crystal  space group  method  average Sr Bader charge [e]  average Cu Bader charge [e]  average Sb Bader charge [e]  average O Bader charge [e]  average Se Bader charge [e]
SrCuSbOSe$_{2}$  #11  r2SCAN  1.58  0.37  1.33  -1.36  -0.96